A Zn atom (neighbours O at 1.92, 1.93 and 1.94 Å; H at 1.64 Å; nearest metal In at 2.92 Å; 1.64 Å from the defect) at an O vacancy holding one H (charge +1; as H on metal; the missing O was bonded to 2 In and 1 Zn; nearest metals Zn at 1.8 Å, In at 2.0 Å, In at 2.3 Å, In at 3.2 Å and Zn at 3.5 Å) in amorphous indium zinc oxide with an atomic In:Zn ratio of 1:2 was studied in LAK on r2SCAN geometries (remark: such values missed their lab check; a learned potential made the glass; the sign means little, as η is near 1), where its electric quadrupole interaction constant C_Q(⁶⁷Zn) equals 10.1 MHz and its quadrupolar asymmetry equals 0.99.
Within LAK on r2SCAN geometries, a Zn atom (bonded to 4 O; 3.32 Å from the defect) at an O vacancy holding one H (charge -1; as H on metal; the missing O was bonded to 1 Ga and 3 Zn; nearest metals Zn at 1.3 Å, Ga at 1.7 Å, Zn at 2.0 Å, Zn at 2.1 Å and Zn at 3.2 Å) in amorphous gallium zinc oxide with an atomic Ga:Zn ratio of 1:2 (remark: such values missed their lab check; a learned potential made the glass; it may ionize in a larger cell; metals trap two of the electrons, and in HSE06 such forms are almost never as stable as charge +1) is found to have an electric quadrupole interaction constant C_Q(⁶⁷Zn) of 32.6 MHz.
Within DFT (r2SCAN), a Zn atom (bonded to 4 O at 1.95 to 1.98 Å) in amorphous Ga-Zn oxide (Ga:Zn = 1:5) (defect-free, quenched sample 4) (remark: such values missed their lab check; a learned potential made the glass) is found to have an electric quadrupole interaction constant C_Q(⁶⁷Zn) of 14.4 MHz and a quadrupolar asymmetry of 0.64.
Within DFT (r2SCAN), a Zn atom (bonded to 5 O; 3.38 Å from the defect) at interstitial H (charge -1; as a hydroxyl; nearest metals Zn at 2.4 Å, In at 2.4 Å, Zn at 2.4 Å, In at 2.5 Å and Zn at 2.9 Å) in a-In–Ga–Zn–O with cation ratio In:Ga:Zn = 5:1:6 (remark: such values missed their lab check; a learned potential made the glass; the structure isn't a minimum in HSE06; it may ionize in a larger cell; metals trap two of the electrons, and in HSE06 such forms are almost never as stable as charge +1; the sign means little, as η is near 1) is found to have an electric quadrupole interaction constant C_Q(⁶⁷Zn) of 23.2 MHz and a quadrupolar asymmetry of 1.
Within HSE06 on r2SCAN geometries, a Zn atom (bonded to 4 O at 1.93 to 2.04 Å) in amorphous In-Zn oxide (In:Zn = 1:5) (defect-free, quenched sample 5) (remark: such values missed their lab check; a learned potential made the glass) is found to have an electric quadrupole interaction constant C_Q(⁶⁷Zn) of 28.9 MHz.